Calculated properties

| Crystal | Space group | Case | Theory | Result |
|---|---|---|---|---|
| trigonal SrPbCu2O2Se2 | #156 | constrained to the SrPbCu2O2S2 lattice | PBEsol+DMFT | highest long-lived on-site d-electron moment in the paramagnetic (PM) phase 0.051 μB; largest instantaneous d-electron local moment 0.603 μB; quasiparticle mass enhancement factor m*/mb 1.042 |
| cubic K2RuZnC6N6 | #225 | - | PBEsol+DMFT | highest long-lived on-site d-electron moment in the paramagnetic (PM) phase 0.000 μB; largest instantaneous d-electron local moment 1.366 μB |
| CoRu3Sn8 | P422 | - | PBEsol+DMFT | highest long-lived on-site d-electron moment in the paramagnetic (PM) phase 0.247 μB; largest instantaneous d-electron local moment 1.457 μB; quasiparticle mass enhancement factor m*/mb 1.221 |
| Ca2MgNi2 | Immm | - | PBEsol+DMFT | highest long-lived on-site d-electron moment in the paramagnetic (PM) phase 0.032 μB; largest instantaneous d-electron local moment 0.869 μB; quasiparticle mass enhancement factor m*/mb 1.154 |
| BaPdO3 | P63/mmc | - | PBEsol+DMFT | highest long-lived on-site d-electron moment in the paramagnetic (PM) phase 0.000 μB; largest instantaneous d-electron local moment 1.109 μB |
| tetragonal Ta2Zr2Ru | #139 | constrained to the Ta2Nb2Ru lattice | PBEsol+DMFT | highest long-lived on-site d-electron moment in the paramagnetic (PM) phase 0.083 μB; largest instantaneous d-electron local moment 1.504 μB; quasiparticle mass enhancement factor m*/mb 1.018 |
| rhombohedral PdSnTe2 | #166 | - | PBEsol+DMFT | highest long-lived on-site d-electron moment in the paramagnetic (PM) phase 0.052 μB; largest instantaneous d-electron local moment 0.738 μB; quasiparticle mass enhancement factor m*/mb 1.028 |
| orthorhombic NbVPd8 | #65 | - | PBEsol+DMFT | highest long-lived on-site d-electron moment in the paramagnetic (PM) phase 0.746 μB; largest instantaneous d-electron local moment 2.053 μB; quasiparticle mass enhancement factor m*/mb 1.290 |
| Ta2Ru2VN5 | P-6m2 | - | PBEsol+DMFT | highest long-lived on-site d-electron moment in the paramagnetic (PM) phase 0.325 μB; largest instantaneous d-electron local moment 1.681 μB; quasiparticle mass enhancement factor m*/mb 1.244 |
| rhombohedral AuNiTe2 | #166 | constrained to the AgNiTe2 lattice | PBEsol+DMFT | highest long-lived on-site d-electron moment in the paramagnetic (PM) phase 0.124 μB; largest instantaneous d-electron local moment 1.003 μB; quasiparticle mass enhancement factor m*/mb 1.196 |
| tetragonal W3Cr5 | #123 | - | PBEsol+DMFT | highest long-lived on-site d-electron moment in the paramagnetic (PM) phase 0.164 μB; largest instantaneous d-electron local moment 1.902 μB; quasiparticle mass enhancement factor m*/mb 1.177 |
| tetragonal Hf2ZrTiN4 | #99 | - | PBEsol+DMFT | highest long-lived on-site d-electron moment in the paramagnetic (PM) phase 0.147 μB; largest instantaneous d-electron local moment 1.447 μB; quasiparticle mass enhancement factor m*/mb 1.110 |
| C15 TaV2 | Fd-3m | - | PBEsol+DMFT | highest long-lived on-site d-electron moment in the paramagnetic (PM) phase 0.226 μB; largest instantaneous d-electron local moment 1.870 μB; quasiparticle mass enhancement factor m*/mb 1.168 |
| FeCo3Ni2 | P2/m | - | PBEsol+DMFT | highest long-lived on-site d-electron moment in the paramagnetic (PM) phase 1.784 μB; largest instantaneous d-electron local moment 2.368 μB |
| CsNbS2 | P-6m2 | - | PBEsol+DMFT | highest long-lived on-site d-electron moment in the paramagnetic (PM) phase 0.046 μB; largest instantaneous d-electron local moment 1.670 μB |
| cubic ZnNi2Sb | #225 | constrained to the MgNi2Sb lattice | PBEsol+DMFT | highest long-lived on-site d-electron moment in the paramagnetic (PM) phase 0.029 μB; largest instantaneous d-electron local moment 0.902 μB; quasiparticle mass enhancement factor m*/mb 1.224 |